[AM05] VCrN2 (space group I4mm, tetragonal): theoretical energy gap = 0.00 eV
[DFT (LDA)] Rh2BaGe2 (space group I4/mmm, tetragonal): theoretical energy gap = 0.00 eV
[DFT-PBEsol] AlInCu (space group Fmmm, orthorhombic): theoretical energy gap = 0.00 eV
[HSE06@PBE] MgPbS2 (space group P3m1, trigonal): theoretical energy gap = 1.86 eV
[SCAN] CrCl3, sheet, on the lattice of CrBr3: theoretical energy gap = 2.73 eV
[r2SCAN+D3(BJ)] GaB3N2P2 (space group Cm, monoclinic): theoretical energy gap = 0.00 eV
[DFT (LDA)] ordered Si0.5Ge0.125Sn0.375 (space group Cm, monoclinic), under biaxial strain of -1.2% in the (001) plane: theoretical energy gap = 0.00 eV
[DFT-PBE] SrPbTi2O6 (space group P4/mmm): theoretical energy gap = 1.88 eV; vs lab value: Pb0.5Sr0.5TiO3 (alloy): optical gap = 3.55 eV (film)
[WC] Co2RhIr (space group Cm, monoclinic), uniaxial [010] strain of +2%: theoretical energy gap = 0.00 eV
[DFT-PBEsol] Pb6S5Se (space group C2/m, monoclinic): theoretical energy gap = 0.18 eV
[HSE06@PBE] ZnPbCs2Br6 (space group Pmm2, orthorhombic): theoretical energy gap = 2.43 eV
[DFT-PBEsol] PbSn3Ga4 (space group I-42m, tetragonal), at 0.5 gigapascals: theoretical energy gap = 0.00 eV
[DFT (LDA)] AgCl (space group P6_3mc, hexagonal): theoretical energy gap = 0.81 eV; vs lab value: AgCl (face-centred cubic, Fm-3m): band gap = 3.3 eV
[mBJ] ordered Hf0.25Zr0.75O2 (space group Pmm2, orthorhombic), under biaxial strain of +3% in the (001) plane: theoretical energy gap = 4.57 eV
[GW (G0W0@PBE)] Al2S3 (space group R3, rhombohedral): theoretical energy gap = 3.35 eV; vs lab value: Al2S3 (P61): band gap = 4.1 eV
[DFT-PBEsol] Cr2ZrN3 (space group I4/mmm, tetragonal) (remark: not the ground state): theoretical energy gap = 0.00 eV
[DFT (r2SCAN)] Al6MoNb (space group P4/mmm, tetragonal), at 16 gigapascals: theoretical energy gap = 0.00 eV
[optB86b-vdW] ordered NbSSe0.5Te0.5 (space group P3m1, trigonal), P3m1 atomic arrangement with 23% mixed pairs: theoretical energy gap = 0.00 eV
[GW (G0W0@LDA)] Mg2SSe (space group P-4m2), -2% biaxial strain in the (001) plane: theoretical energy gap = 3.98 eV
[DFT-PBE] Mo2S3Se, sheet: theoretical energy gap = 1.71 eV
[GW (G0W0@PBE)] ordered Hf0.5Zr0.5S2 (space group P-3m1, trigonal), +1.6% biaxial strain parallel to (0001), zero out-of-plane strain: theoretical energy gap = 1.69 eV
[PBEsol0] Na4H3F (space group P4/mmm, tetragonal), applied [110]–[001] shear of +0.75%: theoretical energy gap = 5.68 eV
[DFT-PBE] ordered Sc0.25In0.75N (space group Cm, monoclinic), under biaxial strain of +0.8% in the (001) plane: theoretical energy gap = 0.77 eV
[GW (G0W0@PBE)] PtHfS4 (space group P2/m, monoclinic), uniaxial [100] strain of +3%: theoretical energy gap = 1.53 eV
[revTPSS] SnSi3 (space group R3m), on the lattice of GeSi3: theoretical energy gap = 0.00 eV
[HSE06@PBE] SiO2 (space group P6_222, hexagonal), under biaxial strain of +2% in the (10-10) plane: theoretical energy gap = 7.37 eV; vs lab value: unstrained SiO2 (hexagonal, P3121): band gap = 8.9 eV (direct)
[PBEsol0] SnPbBr4 (space group R-3m, rhombohedral): theoretical energy gap = 3.63 eV
[DFT-PBEsol] Nb2PbBaO6 (space group P4mm, tetragonal), +2% biaxial strain parallel to (001), zero out-of-plane strain: theoretical energy gap = 0.00 eV
[HSE06@PBE] InGaO3 (space group R32, rhombohedral), uniaxial [0001] strain of +0.75%: theoretical energy gap = 3.20 eV; vs lab value: unstrained InGaO3 (β-Ga2O3 type, C2/m): band gap = 3.3 eV (approximate)
[HSE06@PBE] ordered Ga0.8Al0.2P (space group Cm, monoclinic): theoretical energy gap = 2.30 eV
[DFT-PBE] W2GeSi3 (space group C2/m), +1.5% uniaxial strain along [100], other dimensions held: theoretical energy gap = 0.00 eV
[DFT (r2SCAN)] WVTaN3 (space group Amm2, orthorhombic), uniaxial [001] strain of +2.4%: theoretical energy gap = 0.00 eV